Calculated properties

[DFT-HSE06] single oxygen vacancy flanked by 2 N that substitute for 2 O, near the interface of amorphous SiO₂ on amorphous InGaZnO₄, 1.3 Å deep in a-InGaZnO₄, measured from interface 1 (remark: one site in one model; the glass itself may hold the carrier; the defect moves or rebonds away from this site; includes a wider rearrangement of the stack; an unsure charge correction; this method missed its lab check): E(+6/+5) − E_V, with E_V of amorphous InGaZnO₄ = 0.99 eV, E(+6/+3) − E_V, with E_V of amorphous InGaZnO₄ = 1.63 eV, E(+5/+2) − E_V, with E_V of amorphous InGaZnO₄ = 1.79 eV